DFT results

* amorphous indium zinc oxide with an atomic In:Zn ratio of 5:1, Zn atom (bonded to 4 O; 3.69 Å from the defect) at an O vacancy (charge +2; the missing O was bonded to 4 In; nearest metals In at 2.4 Å, In at 2.4 Å, In at 2.5 Å, In at 2.6 Å and Zn at 3.7 Å): r²SCAN (remark: not checked against measurements; a learned potential made the glass; without the cell's charged background, about 0.2 eV higher per unit of positive charge; with the core hole its sign may differ) initial-state Zn 1s core-level shift (CLS) from the mean Zn binding energy in the defect-free film 0.10 eV, Zn 1s binding energy shift in the initial-state approximation, relative to the same atom without the defect 0.25 eV
* amorphous Ga-Zn oxide (Ga:Zn = 1:5), Zn atom (bonded to 4 O; 3.42 Å from the defect) at an O vacancy (charge +2; the missing O was bonded to 4 Zn; nearest metals Zn at 2.1 Å, Zn at 2.6 Å, Zn at 2.7 Å, Zn at 2.8 Å and Zn at 3.4 Å): r²SCAN (remark: not checked against measurements; a learned potential made the glass; without the cell's charged background, about 0.2 eV higher per unit of positive charge; with the core hole its sign may differ) initial-state Zn 1s core-level shift (CLS) from the mean Zn binding energy in the defect-free film -0.25 eV, Zn 1s binding energy shift in the initial-state approximation, relative to the same atom without the defect -0.17 eV
* amorphous indium zinc oxide with an atomic In:Zn ratio of 1:3, Zn atom (bonded to 4 O; 3.27 Å from the defect) at interstitial H (charge +1; as a hydroxyl; nearest metals Zn at 2.2 Å, Zn at 2.3 Å, Zn at 2.5 Å, Zn at 2.7 Å and Zn at 2.7 Å): r²SCAN (remark: not checked against measurements; a learned potential made the glass; without the cell's charged background, about 0.2 eV higher per unit of positive charge; with the core hole its sign may differ) initial-state Zn 1s core-level shift (CLS) from the mean Zn binding energy in the defect-free film 0.21 eV, Zn 1s binding energy shift in the initial-state approximation, relative to the same atom without the defect 0.03 eV
* amorphous In-Ga-Zn oxide (In:Ga:Zn = 1:3:6), Zn atom (bonded to 4 O and 1 H; to 5 O without the defect; 1.91 Å from the defect) at interstitial H (charge -1; as H on metal; nearest metals Zn at 1.7 Å, Zn at 1.9 Å, Zn at 2.0 Å, Zn at 3.1 Å and Zn at 3.4 Å): r²SCAN (remark: not checked against measurements; a learned potential made the glass; usually not the lowest form at this charge; includes a lasting rearrangement of the glass; without the cell's charged background, about 0.2 eV higher per unit of positive charge; with the core hole its sign may differ) initial-state Zn 1s core-level shift (CLS) from the mean Zn binding energy in the defect-free film 0.52 eV, Zn 1s binding energy shift in the initial-state approximation, relative to the same atom without the defect 0.67 eV